MACE-MPA-0 (machine-learned potential) predicts that rhombohedral FeNiSi2O6 (space group R-3) (+1% equibiaxial strain in (0001)) has an atomic volume of 11.2 Å^3/atom.
GGA-PBE gives cubic platinum (space group Fm-3m) a near-Fermi-level density of states (DOS, window half-width ≈ 0.2 eV) of 1.893 states/eV per atom, a mean carrier speed at the Fermi energy of 4.003 10⁵ m/s, an unscreened plasma energy averaged over polarisation directions of 8.445 eV and a ⟨ρλ⟩ (orientational average) of 3.617 10⁻¹⁶ Ω m². Experimentally, Pt (Fm-3m) has a plasma energy of 6.6 eV (300 K, infrared Drude fit).